Calculated properties

Calculations on a substitutional vanadium impurity at the Sc site in O₆Sc₃Y (space group Ia-3, no. 206) with the study of a defect (r²SCAN, against HSE06's band edges) yield a ΔH_f of the defect at E_F = E_VBM + E_g/2 in its most favorable growth limit of 0.44 eV. With the study of a defect (r²SCAN, against HSE06's band edges, with one trapped carrier's self-interaction removed), we obtain for a substitutional Mg impurity at the Ti site in Ruddlesden–Popper O₁₀Sr₄Ti₃ a ΔH_f of the defect at E_F = E_VBM + E_g/2 in its most favorable growth limit of 0.20 eV. With the study of a defect (r²SCAN+rVV10, against HSE06's band edges), we obtain for a substitutional Na impurity at the Hg site in Hg₂MgS₃ (space group Imm2, no. 44) a ΔH_f of the defect at E_F = E_VBM + E_g/2 in its most favorable growth limit of 0.64 eV. Calculations on Li on Zn's site in Zn2Ti3O8 (space group P4332) with the study of a defect (r²SCAN, against HSE06's band edges, with one trapped carrier's self-interaction removed) yield a ΔH_f of the defect at E_F = E_VBM + E_g/2 in its most favorable growth limit of 0.66 eV and a defect formation energy E_f (most stable site, E_F at mid-gap, growth conditions favoring the defect) of 0.66 eV. Calculations on a substitutional Ge impurity at the Ga site in AgGaS₅Zn₃ (space group P1, no. 1) with the study of a defect (r²SCAN, against HSE06's band edges, with one trapped carrier's self-interaction removed) yield a ΔH_f of the defect at E_F = E_VBM + E_g/2 in its most favorable growth limit of 0.41 eV. Calculations on a Cu interstitial in cubic perovskite strontium titanium oxide with the study of a defect (r²SCAN, against HSE06's band edges) yield a ΔH_f of the defect at E_F = E_VBM + E_g/2 in its most favorable growth limit of 2.52 eV and an energy to form the interstitial from its elemental reservoir at a mid-gap Fermi level of 2.52 eV. With the study of a defect (r²SCAN+rVV10, against HSE06's band edges), we obtain for Te on As's site in InAsS4 (space group I-4) a ΔH_f of the defect at E_F = E_VBM + E_g/2 in its most favorable growth limit of 1.44 eV. Calculations on a substitutional Mo impurity at the Ge site in BeGe₂N₄Zn (space group I-4, no. 82) with the study of a defect (r²SCAN, against HSE06's band edges) yield a ΔH_f of the defect at E_F = E_VBM + E_g/2 in its most favorable growth limit of 1.68 eV and a defect formation energy E_f (most stable site, E_F at mid-gap, growth conditions favoring the defect) of 1.48 eV. Calculations on a H interstitial in Cu₂In₂S₃Te (space group C2, no. 5) with the study of a defect (r²SCAN, against HSE06's band edges) yield a ΔH_f of the defect at E_F = E_VBM + E_g/2 in its most favorable growth limit of 1.35 eV. With the study of a defect (r²SCAN+rVV10, against HSE06's band edges), we obtain for a Na interstitial in scandium sesquitelluride (Sc₂Te₃) (space group Fddd, no. 70) a ΔH_f of the defect at E_F = E_VBM + E_g/2 in its most favorable growth limit of -0.01 eV and an energy to form the interstitial from its elemental reservoir at a mid-gap Fermi level of -1.41 eV. With the study of a defect (r²SCAN, against HSE06's band edges), we obtain for a S interstitial in MgN₄Ta₂ (space group Cmcm, no. 63) a ΔH_f of the defect at E_F = E_VBM + E_g/2 in its most favorable growth limit of 1.19 eV and an energy to form the interstitial from its elemental reservoir at a mid-gap Fermi level of -0.32 eV. Calculations on a substitutional Li impurity at the Mg site in magnesium orthovanadate (Mg₃V₂O₈) (space group Cmce, no. 64) with the study of a defect (r²SCAN, against HSE06's band edges, with one trapped carrier's self-interaction removed) yield a ΔH_f of the defect at E_F = E_VBM + E_g/2 in its most favorable growth limit of 0.63 eV.